Simulation summary

When RbKZnSn (P2_1/m, no. 11) (biaxially strained by +2.4% in the (001) plane) is calculated with r²SCAN, the energy difference ΔE with respect to the unstrained lattice is 1.728 meV per atom and the average in-plane stress (σ_xx + σ_yy)/2 (tensile > 0) is 0.305 GPa.
When CaTiNiAs2 (I-4m2) is calculated with PBEsol, the B_0 is 74 GPa.
We ran PBEsol+DMFT on Ni4GaAs3 (P-6m2, no. 187) and found that its max. long-lived d moment (PM state) is 0.049 μ_B, its largest instantaneous d-shell magnetic moment is 1.007 μ_B and its quasiparticle mass enhancement 1/Z is 1.210.
We ran r²SCAN on LaRhPdAu (Pmmm, no. 47) and found that its electron-phonon resistivity at 300 K is 13.7 μΩ cm.
We ran HSE06 on LaAsTe (P4/nmm, no. 129) (remark: without LO-TO splitting) and found that its maximum zone-center phonon frequency (no LO-TO splitting) is 160 cm⁻¹.
We ran RPA@r2SCAN on VWMoRu (F-43m, no. 216) and found that its heat of formation is -0.07 eV per atom.
We ran LDA on PbSe2 (I4/mcm, no. 140) (biaxially strained by +1.5% in the (001) plane) and found that its energy difference ΔE with respect to the unstrained lattice is 3.237 meV per atom and its average in-plane stress (σ_xx + σ_yy)/2 (tensile > 0) is 1.374 GPa.
We ran MACE-MPA-0 (machine-learned potential) on Zr3W3Ge2Si (P-62m, no. 189) and found that its V/N is 17.2 Å³ per atom.
When RbLaSnBr6 (P312, no. 149) (biaxially strained by -1% in the (11-20) plane) is calculated with PBEsol, the lowest zone-center optical phonon frequency (negative if imaginary) is 12.45 cm⁻¹, the ε_∞ (isotropic average) is 3.467 and the static refractive index n(0) averaged over directions is 1.862.
When Ga3AlNSb3 (Cm) is calculated with r²SCAN, the lowest zone-center optical phonon frequency (negative if imaginary) is -135.0 cm⁻¹.
When IrPt4 (I4/m, no. 87) (under uniaxial strain of +1% in the [110] direction) is calculated with HSE06, the density of states within about 0.2 eV of the Fermi energy is 0.995 states/eV per atom, the energy difference ΔE with respect to the unstrained lattice is 0.635 meV per atom and the axial stress under uniaxial loading (tensile positive) is 1.252 GPa.
When AlSb (P6_3/mmc, no. 194) (biaxially strained by -1% in the (0001) plane) is calculated with HSEsol, the density of states within about 0.2 eV of the Fermi energy is 0.270 states/eV per atom, the average Fermi velocity is 8.358 10⁵ m/s and the average in-plane stress (σ_xx + σ_yy)/2 (tensile > 0) is -1.367 GPa.
When HfTiSi2O8 (C222) (-2.25% uniaxial strain along [010], other dimensions held) is calculated with r²SCAN, the energy difference ΔE with respect to the unstrained lattice is 5.613 meV per atom and the axial stress under uniaxial loading (tensile positive) is -7.598 GPa.
When Heusler TiRu2Al (Fm-3m) is calculated with r²SCAN, the density of states within about 0.4 eV of the Fermi energy is 0.792 states/eV per atom and the highest Γ-point phonon frequency of the simulation cell is 330.2 cm⁻¹.
We ran BEEF-vdW on SnPbCdO2Cl2 (Cm, no. 8) and found that its conduction-band effective mass is 0.58 m0.
When HgHfPd (P4/nmm, no. 129) is calculated with HSEsol, the computed E_g is 0.00 eV.
We ran PBEsol+DMFT on Ni2Ag3 (R-3m, no. 166) (lattice parameters set to Pt2Ag3 values) and found that its computed E_g is 0.00 eV.
We ran PBEsol on KNaBa2Br6 (R3, no. 146) (+1.5% (0001) biaxial strain, out-of-plane dimension fixed) (remark: without LO-TO splitting) and found that its maximum zone-center phonon frequency (no LO-TO splitting) is 128 cm⁻¹.
We ran AM05 on Cs2Li4Br5Cl (I-42m, no. 121) (external pressure of 1.5 GPa) and found that its computed direct gap E_g,dir is 4.879 eV.
We ran HSE06 on Pb2Zn2BiSbF2 (P4mm, no. 99) and found that its heat of formation is -0.84 eV per atom.
When Cs2SnBrCl3I2 (Fmm2) is calculated with HSE06, the computed direct gap E_g,dir is 1.896 eV.
We ran r²SCAN on ScInS2 (R-3m, no. 166) and found that its conduction-band effective mass is 0.87 m0.
We ran optB88-vdW on Ba2Zn2O2SeTe (P3m1, no. 156) and found that its computed direct gap E_g,dir is 0.945 eV.
We ran r²SCAN on Mg3PtZn3Ge2 (P-62m, no. 189) and found that its ρ_ab (phonon-limited, 300 K) is 17.59 μΩ cm, its ρ_ph(300 K) along c is 10.06 μΩ cm, its electron-phonon coupling constant λ is 0.385 and its conduction-electron mean free path at 300 K is 12.01 nm.